compound & symmetry & system & functional & remark & result \\
\hline
murdochite-type Mg6MnO8 & - & - & r²SCAN+U & - & gap slope with pressure 13.3 meV/GPa; computed gap slope with log volume -2.02 eV; computed least direct gap slope with log volume -2.41 eV; log moment slope with log volume 0.22; hydrostatic bulk modulus 152 GPa \\
Sr5AuAs2O & Cmc21, #36 & - & r²SCAN+rVV10 & - & magnetisation 0.019 T; spin polarisation at Fermi level 23 % \\
RbErZnTe3 & Cmcm, #63 & - & hybrid DFT (HSE06) & 4f levels left out & computed least direct gap 2.08 eV \\
FrSc5S8 & C2/m, #12 & - & r²SCAN shifted to the HSE06 gap & - & refractive index at long wavelengths 2.45; electronic permittivity 6.01; refractive index at 589 nm 2.64; birefringence at long wavelengths 0.118; birefringence at 589 nm 0.159; onset of direct absorption at 1 per μm 2.97 eV \\
antimony oxybromide (SbOBr) & C2/m, #12 & 121Sb Mössbauer spectrum & r²SCAN+rVV10 & - & isomer shift against InSb (Sb) -5.22 mm/s; quadrupole coupling (Sb) 14.19 mm/s; field gradient Vzz (Sb) -32.4 ×10²¹ V/m²; field gradient's asymmetry (Sb) 0.08 \\
ZrNi2Pt & P4/mmm & - & DFT (r2SCAN) & - & quadrupole coupling size (Ni) 11.2 MHz; highest NQR line (Ni) 6.42 MHz \\
Sr3IO6 & R-3, #148 & - & r²SCAN shifted to the HSE06 gap & - & refractive index at long wavelengths 1.95; electronic permittivity 3.81; refractive index at 589 nm 2.06; birefringence at long wavelengths 0.046; birefringence at 589 nm 0.079; onset of direct absorption at 1 per μm 2.41 eV \\
La8Ga2Al & Immm, #71 & - & DFT (r2SCAN) & - & width of hyperbolic range 0.00 eV; mean interband ε2 from 800 to 2500 nm 53 \\
Ta2WRu & Fm-3m, #225 & - & DFT (r2SCAN) & - & states at the Fermi level per eV per atom of its element (Ta 5d) 0.16; states at the Fermi level per eV per atom of its element (W 5d) 0.24; states at the Fermi level per eV per atom of its element (Ru 4d) 0.14 \\
PbPu2O6 & C2/m, #12 & - & hybrid DFT (HSE06) & - & computed least direct gap 3.04 eV \\
Na3La2NpS6 & C2/m, #12 & - & r²SCAN+rVV10 & - & energy above hull 1 meV/atom; cohesive energy 4.98 eV/atom; density 4.36 g/cm³ \\
SrSnF4 & P4/nmm, #129 & - & GW (G0W0@r²SCAN) & - & computed least direct gap 5.97 eV; quasiparticle weight at valence top 0.81; quasiparticle weight at conduction bottom 0.83; computed band gap with spin-orbit coupling 5.71 eV; computed least direct gap with spin-orbit coupling 5.96 eV \\